[DFT (PBEsol)] rhombohedral Cr6CN3 (01-12) surface (R3, #146), treated as non-magnetic: surface energy per unit area = 2.37 J m⁻²
[r2SCAN meta-GGA] tetragonal Fe2RhPd (301) surface (I4/mmm, #139): surface energy per unit area = 2.01 J m⁻²
[r2SCAN meta-GGA] SrPdSi (P213), (421) surface: surface energy per unit area = 1.13 J m⁻²
[r2SCAN meta-GGA] tetragonal Nb2RuRh4Pt (100) surface (I4/mmm, #139): surface energy per unit area = 2.74 J m⁻²
[r2SCAN meta-GGA] hexagonal ordered Zr0.5Ti1.5MoFe6 (10-10) surface (P-62m, #189): surface energy per unit area = 2.54 J m⁻²
[r2SCAN meta-GGA] orthorhombic MgV2O5 (011) surface (Cmcm, #63): surface energy per unit area = 0.78 J m⁻²
[r2SCAN meta-GGA] VMn4B3 (I4/mcm), (105) surface: surface energy per unit area = 2.58 J m⁻²
[r2SCAN meta-GGA] tetragonal W3MnSi8 (001) surface (P4/mmm, #123): surface energy per unit area = 2.42 J m⁻²
[r2SCAN meta-GGA] orthorhombic Cs3Au3Bi2 (110) surface (Cmcm, #63) (remark: perhaps lowered by a distortion): surface energy per unit area = 0.15 J m⁻²
[r2SCAN meta-GGA] tetragonal Ca4CoN4 (100) surface (I4/m, #87) (remark: perhaps lowered by a distortion): surface energy per unit area = 0.40 J m⁻²
[r2SCAN meta-GGA] triclinic SrLa3Mn3AlSi4B12 (210) surface (P1, #1): surface energy per unit area = 1.33 J m⁻²
[r2SCAN meta-GGA] hexagonal Ba3CrS5 (10-12) surface (P63/mcm, #193) (remark: perhaps lowered by a distortion): surface energy per unit area = 0.54 J m⁻²
[r2SCAN meta-GGA] CuCr4VOS7 (R3m), (10-14) surface (remark: may be polar): surface energy per unit area = 1.09 J m⁻²
[r2SCAN meta-GGA] cubic Mn4Zn3Ga (211) surface (Im-3m, #229): surface energy per unit area = 1.52 J m⁻²
[r2SCAN meta-GGA] cubic NaAl22As13Te14 (311) surface (F-43m, #216) (remark: perhaps lowered by a distortion): surface energy per unit area = 0.76 J m⁻²
[r2SCAN meta-GGA] tetragonal Mn5FeGe2 (001) surface (P-4m2, #115): surface energy per unit area = 1.70 J m⁻²
[r2SCAN+rVV10] MgInGaSe4 (I-4), (121) surface: surface energy per unit area = 0.63 J m⁻²
[r2SCAN meta-GGA] orthorhombic ordered Na0.8Li0.2H (103) surface (Immm, #71): surface energy per unit area = 0.30 J m⁻²
[r2SCAN meta-GGA] orthorhombic ScNb3Mn4Be4 (001) surface (Pmm2, #25): surface energy per unit area = 2.04 J m⁻²
[r2SCAN meta-GGA] cubic TmFeRh2 (331) surface (Fm-3m, #225): surface energy per unit area = 1.64 J m⁻²
[r2SCAN meta-GGA] rhombohedral Ba3Ir2O9 (11-26) surface (R-3c, #167): surface energy per unit area = 0.67 J m⁻²
[r2SCAN meta-GGA] monoclinic ordered Na0.5Li1.5HgO2 (10-1) surface (Pm, #6) (remark: may be polar): surface energy per unit area = 0.50 J m⁻²
[r2SCAN meta-GGA] monoclinic Cu4Ti3O8 (010) surface (P2/m, #10): surface energy per unit area = 0.73 J m⁻²
[r2SCAN meta-GGA] cubic TaMnCo2 (331) surface (Fm-3m, #225): surface energy per unit area = 2.97 J m⁻²